Task: estimate the r²SCAN result for rhombohedral Sc4Pd2CuGa (R-3m).
Answer: interband imaginary permittivity ε″ at 3 eV 7.1 and interband imaginary permittivity ε″ at 5 eV 12